crystal & space group & system & method & remark & result \\
\hline
Si dangling bond (backed by two O and one Si) with added F near the interface of SiO2 on Si(110) & - & within non-crystalline SiO$_{2}$, 1.4 Å from interface no. 1 & r2SCAN & one site in one model; the site was built around H, so may be tight; a lower structure may be missing; not checked against measurements & binding energy (positive if bound) relative to a free F atom (charge 0 before and after) 6.70 eV; binding energy (positive if bound) relative to a free F atom (Fermi level at the VBM of Si) 6.41 eV; binding energy (positive if bound) relative to a free F atom (Fermi level at mid-gap of Si) 6.70 eV; binding energy (positive if bound) relative to a free F atom (Fermi level at the CBM of Si) 6.70 eV \\
Ta2Se & P4/nmm & r2SCAN structure & r²SCAN + SOC + Boltzmann transport with a constant relaxation time & the same calculation in r2SCAN missed its lab check on Hall coefficients for a constant mean free path; without dispersion, so weakly bound layers or chains may lie too far apart; the mean Hall coefficient's sign depends on the scattering that is assumed; so anisotropic that a polycrystal's value can lie far from the mean & ordinary weak-field Hall coefficient at 295 K (negative if electron-like) (field along a) -4.29 ×10⁻¹⁰ m³/C; ordinary weak-field Hall coefficient at 295 K (negative if electron-like) (field along c) 17.7 ×10⁻¹⁰ m³/C; ordinary weak-field Hall coefficient at 295 K (negative if electron-like) (averaged over directions) 3.03 ×10⁻¹⁰ m³/C \\
layered hexagonal (held flat) GaN with Sc on 25% of the cation sites & - & clamped to the wurtzite phase's (0001) plane at -2% biaxial strain, one quasi-random Ga36Sc12N48 cell & HSE06 on r²SCAN+rVV10 geometries & this method missed its lab check & calculated band gap (counting any defect levels) 3.46 eV \\
Ru-containing Σ = 17 (530)[001] symmetrical tilt boundary in BCC Mo & - & solute in place of Mo, solute density per area 3.46 nm⁻² & PBEsol + Landauer transport & the same calculation in r2SCAN missed its lab check on pure metals' clean boundaries; the solute changed the boundary's structure; may not be converged & specific resistance added to the clean boundary's -0.057 fΩ m²; specific resistance 0.754 fΩ m²; mean electron reflection probability 48.3 %; Landauer conductance per area 0.6397 ×10¹⁵ S/m² \\
gaseous IF7⁻ & - & doublet, anion of: iodine heptafluoride & ωB97X-D3(BJ) & - & zero-point energy 0.390 eV; lowest harmonic wavenumber 25 cm-1; highest harmonic wavenumber 594 cm-1 \\
a-InGaZnO (In:Ga:Zn = 1:3:6) & - & O atom (bonded to 1 Ga and 2 Zn; to 1 Ga and 3 Zn without the defect; 3.01 Å from the defect) at interstitial H (charge -1; as a hydroxyl; nearest metals Zn at 2.5 Å, Zn at 2.6 Å, In at 2.7 Å, Ga at 3.0 Å and Zn at 3.0 Å) & r2SCAN & such values missed their lab check; a learned potential made the glass; it may ionize in a larger cell; metals trap two of the electrons, and in HSE06 such forms are almost never as stable as charge +1; includes a lasting rearrangement of the glass & quadrupole coupling C_Q of ¹⁷O 4.14 MHz; field-gradient asymmetry η 0.56 \\
gas-phase dissociative electron attachment e⁻ + SiH(NHMe) → SiH + NHMe⁻ & - & - & PBE0-D3(BJ)//ωB97X-D3(BJ) & not checked against measurements & thermochemical threshold energy at 0 K 3.91 eV \\
amorphous In-Ga-Zn oxide (In:Ga:Zn = 1:1:2) & - & O atom (bonded to 2 In, 1 Ga and 1 Zn at 1.88 to 2.44 Å), defect-free, quenched sample 5 & HSE06 on r²SCAN geometries & such values missed their lab check; a learned potential made the glass & quadrupole coupling C_Q of ¹⁷O -3.36 MHz \\
(101) surface of α-cristobalite SiO$_{2}$ with a single-silanol density of 4.9 nm⁻² & - & C atom (in a molecule with no bond to the surface; bonded to 2 H, O and C; one of 3 alike) of intact adsorbed (3-aminopropyl)triethoxysilane, θ = 0.61 nm⁻² & PBEsol ΔSCF on r²SCAN+rVV10 geometries & its lab check passed, but had no case like this & core-level C 1s binding energy (from the vacuum level of the adsorbate-free surface, calibrated to one measured line) 292.21 eV \\
polar orthorhombic (Pca21) HfO2 with Zr on 50% of the cation sites & - & stress-free, one quasi-random Hf16Zr16O64 cell, uniform polarization reversal with the polar and spacer layers swapping roles & r²SCAN+rVV10 & not checked against measurements & energy of the reversed state relative to the start, with the dopants left in place 0.1 meV per formula unit; spontaneous polarization (half the charge switched along c) 53.8 μC/cm² \\
dimerized Si(100) (2×1) fully covered by OH/H pairs, one per dimer, with the OH groups in line along one side of the row & - & surface O atom (bonded to H and Si, and to Ga of the adsorbate; donating an H bond to O; level with the adsorbate-free surface's top heavy atom) beside intact adsorbed GaEt3, θ = 0.85 nm⁻² & r²SCAN ΔSCF on r²SCAN+rVV10 geometries & its lab check passed, but had no case like this & core-level O 1s binding energy (from the vacuum level of the adsorbate-free surface, calibrated to one measured line) 536.93 eV \\
near-interface H interstitial at Al$_{2}$O$_{3}$ on Al$_{0.25}$Ga$_{0.75}$N(0001) & - & 4.6 Å into the Al0.25Ga0.75N from interface 1, the Ga face, (0001), of Al0.25Ga0.75N against Al2O3, bonded to 1 N at charge +1, bonded to 1 Al + 2 Ga at charge -1 & HSE06 & one site in one model; the H stays a proton, with its electrons on the stack's own atoms & net spin moment (charge state 0) 1 μB; length of the H atom's shortest bond, to N (charge state 0) 1.063 Å; intrinsic atomic orbital (IAO) charge of the H atom (charge state 0) 0.20 e; largest Hirshfeld spin of one atom, on Ga (charge state 0) 0.30 μB \\
polar orthorhombic (Pca21) Hf0.5Zr0.5O2 with Sn on 6.25% of the cation sites and uncompensated vacancies on 3.12% of the O sites & - & stress-free, one quasi-random Hf15Zr15Sn2O62 cell & r²SCAN+rVV10 & not checked against measurements & Hill bulk modulus 192 GPa; Hill shear modulus 102 GPa \\
aqueous conversion of [In(C2H4N4)(OH)(H2O)4]²⁺ (octahedral, singlet, ligand bound by 1 ring N, protonated at ring N) to [In(C2H4N4)(OH)(H2O)5]²⁺ (pentagonal bipyramidal, singlet, ligand bound by 1 ring N, protonated at ring N) & - & balanced by liquid water; ligand, in any protonation state: 3-amino-1,2,4-triazole & ωB97M-V/SMD//B3LYP-D4 with no outer waters & not checked against measurements & standard Gibbs energy change at 25 °C 26.7 kJ/mol \\
C$_{2}$H$_{4}$ on an amorphous InGaZnO$_{4}$ film surface with [OH] = 6.9 nm⁻² & - & molecularly adsorbed at 0.86 per nm² & ωB97M-V//r²SCAN+rVV10 & not checked against measurements; one small patch, and a learned potential made the glass; the surface is metastable, as it has a lower form; a bond of the surface opens & adsorption energy (negative if bound) -0.80 eV \\
beta-Si$_{3}$N$_{4}$ & P6$_{3}$/m & Mg–P complex (Mg$_\text{Si}$–P$_\text{Si}$), charge -1, C1 symmetry, local vibrational mode: the 2nd highest of 4 found about its light atoms, mostly of atoms other than the defect's P & RPBE at r²SCAN's lattice & further local modes may be missing & harmonic wavenumber 1188 cm-1 \\